DFT results

Y3FeAl3Sn2 (P-62m) | PET-OMat-S (machine-learned potential) | elastic tensor component C44 71.58 GPa | VRH Poisson's ratio 0.253 | polycrystalline longitudinal sound velocity 4.845 km s⁻¹ | transverse wave speed cT in a polycrystalline solid 2.788 km s⁻¹ | Debye temperature derived from elastic moduli 330.2 K
(1 0 0) BaAlSiF surface (P4/nmm), slab thickness = 16.8 Å | DFT-PBEsol (remark: doubtful) | work function 3.37 eV
D019 WCo3 | optB86b-vdW | near-Fermi-level density of states (DOS, window half-width ≈ 0.4 eV) 0.836 states/eV per atom | spin polarisation in the vicinity of the Fermi level -4.42 % | largest on-site spin moment 0.294 Bohr magnetons
Y8CP3Se3 (R-3m) | DFT (r2SCAN) | near-Fermi-level density of states (DOS, window half-width ≈ 0.4 eV) 0.455 states/eV per atom